First-principles data

Crystal & Space group & System & Theory & Remark & Result \\
\hline
IrCoGeSi & P2$_{1}$ & - & optB86b-vdW & - & near-Fermi-level density of states (DOS, window half-width ≈ 0.2 eV) 0.347 states/eV per atom \\
TiTaSi$_{4}$ & Amm2 & (010) surface, 5.3 Å thick layer & PBEsol & - & near-Fermi-level density of states (DOS, window half-width ≈ 0.2 eV) 0.633 states/eV per atom \\
LaCu$_{2}$Sn$_{2}$ & P4/nmm & (100) surface, 9.0 Å thick layer & PBE & - & near-Fermi-level density of states (DOS, window half-width ≈ 0.2 eV) 0.560 states/eV per atom \\
NiPt & R$\bar{3}$m & (10$\bar{1}$0) surface, 5.5 Å thick layer & PBE & - & near-Fermi-level density of states (DOS, window half-width ≈ 0.2 eV) 1.607 states/eV per atom; electron spin polarization in an energy window around E$_{F}$ -61.23 %; largest single-site spin moment (m$_{max}$) 0.913 μB \\
NiAs-type VP & - & (10$\bar{1}$0) surface, 10.7 Å thick layer & rVV10 & - & near-Fermi-level density of states (DOS, window half-width ≈ 0.2 eV) 0.898 states/eV per atom \\
WNi & P4/mmm & (110) surface, 3.7 Å film & LDA & - & near-Fermi-level density of states (DOS, window half-width ≈ 0.2 eV) 1.321 states/eV per atom \\
fcc Pd & - & (111) surface, 4.5 Å thick layer & WC & - & near-Fermi-level density of states (DOS, window half-width ≈ 0.2 eV) 2.350 states/eV per atom \\
PtNiTe$_{2}$ & R3m & (11$\bar{2}$0) surface, 7.8 Å thick layer & LDA & - & near-Fermi-level density of states (DOS, window half-width ≈ 0.2 eV) 0.645 states/eV per atom \\
1T-FeCl$_{2}$ & - & free-standing 2D crystal, number of layers: 2 & LDA & - & near-Fermi-level density of states (DOS, window half-width ≈ 0.2 eV) 0.935 states/eV per atom; electron spin polarization in an energy window around E$_{F}$ -100 %; largest single-site spin moment (m$_{max}$) 3.378 μB \\
NbWSe$_{4}$ & Cm & - & PBE+D3(BJ) & - & near-Fermi-level density of states (DOS, window half-width ≈ 0.2 eV) 0.495 states/eV per atom \\
Ag$_{3}$Al$_{4}$ & R3m & (11$\bar{2}$0) surface, 7.3 Å thick layer & PBEsol & - & near-Fermi-level density of states (DOS, window half-width ≈ 0.2 eV) 0.375 states/eV per atom \\
alpha-Ti & - & (10$\bar{1}$0) surface, 12.7 Å thick layer & PBEsol & - & near-Fermi-level density of states (DOS, window half-width ≈ 0.2 eV) 1.587 states/eV per atom \\
TaMoS2Te2 & Cm & sheet, 2 layers & LDA & - & near-Fermi-level density of states (DOS, window half-width ≈ 0.2 eV) 0.727 states/eV per atom \\
MoVS4 & Pmmn & sheet, 2 layers & LDA & - & near-Fermi-level density of states (DOS, window half-width ≈ 0.2 eV) 0.536 states/eV per atom \\
AgCo$_{3}$ & Pm$\bar{3}$m & - & PBE & - & near-Fermi-level density of states (DOS, window half-width ≈ 0.2 eV) 1.162 states/eV per atom; mean Fermi velocity ⟨v$_{F}$⟩ 2.965 10⁵ m/s; electron spin polarization in an energy window around E$_{F}$ -75.25 %; largest single-site spin moment (m$_{max}$) 1.766 μB \\
CoFe & - & film with its surfaces parallel to the (110) planes, thickness ≈ 10 Å, Pt substituted for the outermost Fe & r2SCAN & - & near-Fermi-level density of states (DOS, window half-width ≈ 0.2 eV) 0.579 states/eV per atom; electron spin polarization in an energy window around E$_{F}$ -54.53 %; largest single-site spin moment (m$_{max}$) 3.057 μB \\
Mn$_{4}$Cu & R$\bar{3}$m & (10$\bar{1}$1) surface, 6.4 Å thick layer & r2SCAN & doubtful & near-Fermi-level density of states (DOS, window half-width ≈ 0.2 eV) 1.210 states/eV per atom \\
AuCu$_{3}$Sn$_{4}$ & P$\bar{3}$m1 & - & PBE & - & near-Fermi-level density of states (DOS, window half-width ≈ 0.2 eV) 0.320 states/eV per atom \\
TaRu & R$\bar{3}$m & - & PBE & - & near-Fermi-level density of states (DOS, window half-width ≈ 0.2 eV) 1.185 states/eV per atom; mean Fermi velocity ⟨v$_{F}$⟩ 4.271 10⁵ m/s \\
L11 NiCu & - & (10$\bar{1}$0) surface, 4.9 Å thick layer & PBEsol & - & near-Fermi-level density of states (DOS, window half-width ≈ 0.2 eV) 1.308 states/eV per atom \\
CoPdNi & P3m1 & (11-20) surface, 3.9 Å film & PBEsol & - & near-Fermi-level density of states (DOS, window half-width ≈ 0.2 eV) 1.427 states/eV per atom; electron spin polarization in an energy window around E$_{F}$ -74.30 %; largest single-site spin moment (m$_{max}$) 2.014 μB \\
HfMoP & P$\bar{6}$2m & (10$\bar{1}$0) surface, 6.0 Å thick layer & PBE & doubtful & near-Fermi-level density of states (DOS, window half-width ≈ 0.2 eV) 0.645 states/eV per atom \\
Fe$_{2}$Ni & Immm & (010) surface, 6.8 Å thick layer & PBEsol & - & near-Fermi-level density of states (DOS, window half-width ≈ 0.2 eV) 1.049 states/eV per atom; electron spin polarization in an energy window around E$_{F}$ -63.89 %; largest single-site spin moment (m$_{max}$) 2.811 μB \\
LiPd$_{2}$Cu & Fm$\bar{3}$m & - & LDA & doubtful & near-Fermi-level density of states (DOS, window half-width ≈ 0.2 eV) 0.449 states/eV per atom; mean Fermi velocity ⟨v$_{F}$⟩ 2.765 10⁵ m/s \\